Computed values

Task: estimate the HSE06 on r²SCAN geometries result for an O atom (bonded to 1 In, 1 Ga and 2 Zn; 3.20 Å from the defect) at an O vacancy (charge +2; the missing O was bonded to 3 In and 1 Ga; nearest metals In at 2.4 Å, In at 2.6 Å, Ga at 2.7 Å, In at 3.0 Å and Zn at 3.6 Å) in a-InGaZnO$_4$ at a low density of 4.75 g/cm³ (remark: such values missed their lab check; a learned potential made the glass; the structure isn't a minimum in HSE06; includes a lasting rearrangement of the glass).
Answer: ¹⁷O quadrupole coupling constant (C_Q) 2.64 MHz